We ran DD-r²SCANH with spin-orbit coupling on SrCa2O3 (P-3m1, No. 164) and found that its DD-r²SCANH E_g(min. direct) − E_g(fundamental) is 0.31 eV.